Compound & Case & Method & Remark & Arrhenius activation energy for reaction from the adsorbed state (250 °C) [eV] & log10 k$_{fwd}$ (k$_{fwd}$ in s⁻¹, adsorbed reactant) at 250 °C & Base-10 logarithm of the reactive sticking coefficient, 250 °C \\
\hline
a-SiO$_2$ with a surface OH coverage of 4.1 per nm² & reaction [C4H9O3P]H* + Hf(MeCp)2Me(OMe) → [C4H9O3P]Hf(MeCp)2(OMe)* + CH4 (Hf(MeCp)2Me(OMe) = methoxo(methyl)bis(methylcyclopentadienyl)hafnium) at a full inhibitor layer of butylphosphonic acid (bound by BuPO3H2 + OH* → PC4H10O3* + H2O; 3.4 per nm²), supercell area 1.45 nm², p$_{gas}$ = 10 Pa & transition-state theory on optB88-vdW//r2SCAN+rVV10 & not checked against measurements; from a constrained structure, not a true saddle; one patch of a glass that a learned potential made; the slab has a lower form; the top may be a constrained point on the way into the layer; with estimated vibrations & 1.44 & -2.7 & -10.5 \\